Within transition-state theory on optB88-vdW//r2SCAN+rVV10, tricarbonyl(2,3-dimethylbutadiene)ruthenium adsorbed on bare W(110) (1.13 nm² cell, gas at 10 Pa) (remark: not checked against measurements) is found to have a log10 of the equilibrium fractional coverage by the intact molecule, ignoring reactions (250 °C) of 0.0.
Within transition-state theory on optB88-vdW//r2SCAN+rVV10, MoCl5 adsorbed on a full inhibitor layer of (dimethylamino)trimethylsilane (bound by SiMe3(NMe2) + H* → SiC3H9* + C2H7N; 2.7 per nm²) on amorphous Al2O3 with 7.2 OH per nm² (1.11 nm² cell, gas at 10 Pa) (remark: not checked against measurements; one patch of a glass that a learned potential made; the slab has a lower form; with estimated vibrations) is found to have a log10 of the equilibrium fractional coverage by the intact molecule, ignoring reactions (400 °C) of -6.9.
Within transition-state theory on optB88-vdW//r2SCAN+rVV10, MoO2Cl2 adsorbed on a full inhibitor layer of aniline (bound by aniline + OH* → C6H6N* + H2O; 2.7 per nm²), less one molecule per cell, on amorphous MoO3 with 4.1 OH/nm² (model of the native oxide on Mo) (1.46 nm² cell, gas at 10 Pa) (remark: not checked against measurements; a structure isn't fully relaxed; one patch of a glass that a learned potential made; with estimated vibrations) is found to have a log10 of the equilibrium fractional coverage by the intact molecule, ignoring reactions (400 °C) of -4.6.
RuO4 adsorbed on a full inhibitor layer of butyl(dimethylamino)dimethylsilane (bound by SiMe2(nBu)(NMe2) + H* → SiC6H15* + C2H7N; 2.1 per nm²) on a-SiO2 with a surface OH coverage of 4.1 per nm² (1.45 nm² cell, gas at 10 Pa) was studied in transition-state theory on optB88-vdW//r2SCAN+rVV10 (remark: not checked against measurements; one patch of a glass that a learned potential made; the slab has a lower form; with estimated vibrations), where its log10 of the equilibrium fractional coverage by the intact molecule, ignoring reactions (250 °C) equals -5.7.